r2SCAN+rVV10 gives a 6-layer stack of BN in Ab Bc Ab Ca Bc Ca stacking (site letters run upward through the stack, cations lowercase and anions uppercase) (remark: not checked against measurements) a change in average atomic-site electrostatic potential from layer 1 to layer 2 (numbered from the bottom up) of 139.2 mV, an interlayer charge transfer (electrons moving from layer 1 up to layer 2) of -3.30 ×10¹² cm⁻², a change in average atomic-site electrostatic potential from layer 2 to layer 3 (numbered from the bottom up) of -118.1 mV, an interlayer charge transfer (electrons moving from layer 2 up to layer 3) of 3.23 ×10¹² cm⁻², a change in average atomic-site electrostatic potential from layer 3 to layer 4 (numbered from the bottom up) of -125.1 mV and an interlayer charge transfer (electrons moving from layer 3 up to layer 4) of 3.23 ×10¹² cm⁻².

rev-vdW-DF2 gives 6-layer WSe2 with AbA BcB CaC AbA CaC BcB stacking (site letters run upward through the stack, cations lowercase and anions uppercase) (remark: not checked against measurements) a change in average atomic-site electrostatic potential from layer 1 to layer 2 (numbered from the bottom up) of -42.8 mV, a change in average atomic-site electrostatic potential from layer 2 to layer 3 (numbered from the bottom up) of -53.4 mV, a change in average atomic-site electrostatic potential from layer 3 to layer 4 (numbered from the bottom up) of -51.5 mV, a change in average atomic-site electrostatic potential from layer 4 to layer 5 (numbered from the bottom up) of 51.5 mV and a change in average atomic-site electrostatic potential from layer 5 to layer 6 (numbered from the bottom up) of 42.9 mV.

r2SCAN+rVV10 gives MoS2, 6 layers, stacked AbA BcB AbA CaC AbA BcB (site letters run upward through the stack, cations lowercase and anions uppercase) (remark: not checked against measurements) a change in average atomic-site electrostatic potential from layer 1 to layer 2 (numbered from the bottom up) of -45.5 mV, an interlayer charge transfer (electrons moving from layer 1 up to layer 2) of 1.69 ×10¹² cm⁻², a change in average atomic-site electrostatic potential from layer 2 to layer 3 (numbered from the bottom up) of 55.2 mV, an interlayer charge transfer (electrons moving from layer 2 up to layer 3) of -1.77 ×10¹² cm⁻², a change in average atomic-site electrostatic potential from layer 3 to layer 4 (numbered from the bottom up) of 55.5 mV and an interlayer charge transfer (electrons moving from layer 3 up to layer 4) of -1.79 ×10¹² cm⁻².

r2SCAN+rVV10 gives WS2, 6 layers, stacked AbA BcB AbA CaC AbA BcB (site letters run upward through the stack, cations lowercase and anions uppercase) (remark: not checked against measurements) a change in average atomic-site electrostatic potential from layer 1 to layer 2 (numbered from the bottom up) of -45.6 mV, an interlayer charge transfer (electrons moving from layer 1 up to layer 2) of 1.65 ×10¹² cm⁻², a change in average atomic-site electrostatic potential from layer 2 to layer 3 (numbered from the bottom up) of 54.7 mV, an interlayer charge transfer (electrons moving from layer 2 up to layer 3) of -1.71 ×10¹² cm⁻², a change in average atomic-site electrostatic potential from layer 3 to layer 4 (numbered from the bottom up) of 54.9 mV and an interlayer charge transfer (electrons moving from layer 3 up to layer 4) of -1.72 ×10¹² cm⁻².